Relaxed structures from a DFT study of the aqueous cleavage of the Ge-Ge bond of GeH2-Ge on an edge of a ten-atom cage cut from germanium and capped with H, as on a (100) face (a cluster model of germanium) by HF2⁻; 3 further explicit waters

They can include metastable forms and fragments. Learned potentials proposed many of the starting structures.

The reactants' complex (2 F, 10 Ge, 23 H and 3 O atoms, charge -1, singlet), relaxed in B3LYP-D4 in a continuum of water:
38
pbc="F F F"
Ge 1.368 -3.945 -1.067
Ge 3.11 -2.586 -0.028
Ge 3.447 -0.561 -1.353
Ge 1.367 0.717 -1.441
Ge -0.339 -0.668 -2.501
Ge -0.716 -2.677 -1.169
Ge -1.39 -2.086 1.101
Ge 0.332 -0.706 2.144
Ge 2.406 -1.993 2.234
Ge 0.76 1.315 0.846
F -2.377 3.867 2.627
F -3.183 1.776 2.188
O -3.106 1.238 -0.403
O -1.758 3.233 -1.703
O -1.639 5.17 0.338
H 1.801 -4.372 -2.493
H 1.159 -5.25 -0.257
H 4.435 -3.394 0.032
H 3.909 -0.938 -2.783
H 4.576 0.299 -0.732
H 1.578 2.011 -2.277
H -1.658 0.117 -2.698
H 0.145 -1.075 -3.917
H -1.821 -3.544 -1.832
H -2.753 -1.352 1.087
H -1.593 -3.377 1.934
H -0.105 -0.324 3.584
H 2.208 -3.28 3.075
H 3.514 -1.169 2.937
H -0.45 2.269 0.877
H 1.946 2.078 1.489
H -2.77 2.839 2.418
H -3.119 1.405 0.573
H -2.658 0.385 -0.507
H -2.209 2.479 -1.244
H -0.854 2.92 -1.861
H -1.896 4.688 1.154
H -1.666 4.491 -0.373

The products' complex (2 F, 10 Ge, 23 H and 3 O atoms, charge -1, singlet), relaxed in B3LYP-D4 in a continuum of water:
38
pbc="F F F"
Ge -2.221 0.8 2.699
Ge -2.894 1.145 0.38
Ge -0.976 1.831 -0.964
Ge 1.002 0.429 -0.683
Ge 1.42 -0.417 1.568
Ge -0.586 -1.006 2.826
Ge -1.543 -3.061 1.923
Ge -2.234 -2.741 -0.392
Ge -3.846 -0.917 -0.512
Ge 2.972 1.7 -1.362
F 2.591 3.121 -0.043
F 3.49 0.257 -2.776
O 1.44 -0.009 -4.458
O 3.861 -2.01 -1.406
O 0.918 3.367 2.02
H -1.615 2.104 3.276
H -3.457 0.461 3.568
H -3.971 2.263 0.313
H -0.623 3.301 -0.64
H -1.365 1.798 -2.465
H 0.835 -0.796 -1.612
H 2.321 -1.675 1.432
H 2.249 0.62 2.36
H -0.188 -1.245 4.308
H -0.519 -4.218 2.035
H -2.78 -3.476 2.757
H -2.853 -4.045 -0.956
H -4.318 -0.699 -1.972
H -5.1 -1.312 0.308
H 2.927 2.715 -2.516
H 4.346 1.443 -0.719
H -1.004 -2.41 -1.264
H 0.694 -0.207 -3.872
H 2.208 0.076 -3.843
H 3.329 -1.889 -0.604
H 3.716 -1.182 -1.922
H 0.265 2.654 1.965
H 1.509 3.228 1.243

An intermediate (2 F, 10 Ge, 23 H and 3 O atoms, charge -1, singlet), relaxed in B3LYP-D4 in a continuum of water:
38
pbc="F F F"
Ge -3.533 2.448 -0.404
Ge -2.097 1.341 -2.038
Ge 0.181 2.183 -1.766
Ge 0.997 2.191 0.537
Ge -0.66 2.81 2.22
Ge -2.831 1.764 1.833
Ge -2.657 -0.677 2.002
Ge -1.071 -1.86 0.482
Ge -2.145 -1.073 -1.632
Ge 1.912 -0.004 1.076
F 3.672 0.454 1.601
F 3.532 -3.814 0.433
O 1.49 -3.705 -0.841
O 5.297 -1.71 1.023
O 1.42 -1.719 -2.693
H -5.011 2.046 -0.652
H -3.476 3.992 -0.549
H -2.553 1.739 -3.475
H 0.283 3.636 -2.301
H 1.176 1.347 -2.616
H 2.206 3.164 0.634
H -0.091 2.437 3.614
H -0.796 4.355 2.207
H -3.816 2.366 2.881
H -2.325 -0.949 3.505
H -4.115 -1.217 1.857
H -0.068 -0.586 0.458
H -3.633 -1.517 -1.786
H -1.467 -1.712 -2.893
H 1.505 -0.72 2.375
H 2.309 -0.958 -0.059
H 2.66 -3.741 -0.105
H 1.512 -2.98 -1.524
H 0.735 -3.455 -0.26
H 4.758 -0.923 1.244
H 4.643 -2.402 0.806
H 1.58 -0.87 -2.248
H 0.481 -1.679 -2.947
